Simulation summary

[PBEsol+DMFT] Cu₃As₂O₈ [P-1] (remark: not the ground state): maximum dynamically screened moment of a d shell in the paramagnetic state = 0.900 μ_B, largest unscreened (instantaneous) d-shell local moment = 0.959 μ_B
[r²SCAN] Ti3Ta2AlC2 [P3m1]: ΔEf = -0.60 eV atom⁻¹
[HSE06] Sr₂Cu₂SnGe₃ [Amm2]: DOS near EF (about ±0.2 eV) = 0.282 states/eV per atom
[PBEsol] FeNi₂Ga [P4/mmm], at 7.5 GPa: relative change in volume ΔV/V0 = -3.460 %
[BLYP] RuCo [Pmma], on the lattice of RuIr: DOS near EF (about ±0.2 eV) = 1.435 states/eV per atom, average Fermi velocity = 2.669 10⁵ m/s, spin polarization P close to the Fermi level = -4.54 %, largest on-site spin moment = 1.406 μ_B
[rVV10] Zr₃Se₂Te₄ [P-3m1], -2.25% biaxial strain in the (0001) plane: volume = 28.6 A^3/atom
[PBEsol+DMFT] RhNi3 [Pmmn]: maximum dynamically screened moment of a d shell in the paramagnetic state = 0.294 μ_B, largest unscreened (instantaneous) d-shell local moment = 1.237 μ_B, QP mass enhancement = 1.821
[r²SCAN] BaCF [C2/m]: theoretical VBM–CBM gap = 3.58 eV
[PBEsol] Ag₅SbO₄Se [P4/nmm], on the lattice of Ag5PO4Se: theoretical VBM–CBM gap = 0.00 eV
[PBEsol] Sc2HfZr3Zn6 [I4mm], +2% biaxial strain in the (001) plane, other dimensions held: DOS near EF (about ±0.4 eV) = 0.745 states/eV per atom, energy relative to the unstrained structure = 9.249 meV per atom, average in-plane normal stress (+ tensile, − compressive) = 3.965 GPa
[r²SCAN] Sn₄HfS₄Se₆ [P3m1]: theoretical minimum direct band gap = 1.432 eV
[N12] Nb6GaSn [Pm-3]: ΔEf = -0.26 eV atom⁻¹
[PBEsol] Mn3Pt7 [C2/m], no spin: volume = 13.7 A^3/atom
[rev-vdW-DF2] ScSiSe₃ [Cmc2₁]: volume = 23.1 A^3/atom
[BEEF-vdW] Sr₂RuFeO₆ [C2/m], +0.5% uniaxial strain along [100] (remark: doubtful: the result may owe much to the strain of another method's geometry): largest on-site spin moment = 3.743 μ_B
[LDA] V₂Ru [I4/mmm]: theoretical VBM–CBM gap = 0.00 eV